Crystal, System, Method, Remark, Result
one Ca atom on free-standing monolayer 1T-PtS2 with one S vacancy in the upper face, "where it lands from above, in a periodic sheet of 47 atoms", r²SCAN+rVV10, -, E_HOMO vs. vacuum level on the side with the atom -5.13 eV; E_LUMO vs. vacuum level on the side with the atom -4.46 eV
Mg diffusion along the Σ7 (321)[-111] symmetric tilt grain boundary in fcc Rh, -, GGA-PBEsol, the same calculation in r2SCAN missed its lab check, energy of substitutional Mg above the most favourable Mg configuration there 0.00 eV; E(Mg_Rh + V_Rh pair) − E(most stable Mg state there) 0.54 eV; energy difference between the Mg interstitial or interstitialcy and the most stable state of Mg there 1.61 eV
4H-SiC, "Al-Al pair (Al_Si–Al_Si), 4H polytype, charge -1, spin 1/2, on the hexagonal site of Si and the hexagonal site of Si, about Cs symmetry, nucleus: Si with 4 C at 1.85 to 1.90 Å, 3.57 Å from the atom with the most spin, mean of 4 alike", r²SCAN on HSE06 geometries, -, N↑ − N↓ in the atom's Voronoi cell -0.001 electrons
N_Si + H near the Si4O5N2/Si(001) interface, "z = 7.3 Å into Si, with z = 0 at interface 1", HISS, one site in one model; one charge is only metastable; the passivant doesn't stay bonded at the defect; the same calculation in HSE06 missed its lab check, (+1/0) charge transition level above the Si VBM -0.10 eV